Computed values

We ran r²SCAN+D4+SOC on CsRbCd2P2 (P4mm) (-0.8% biaxial strain in the (001) plane) and found that its E(ε) − E(0) is 0.723 meV/atom and its ⟨σ∥⟩ (tension positive) is -0.522 GPa.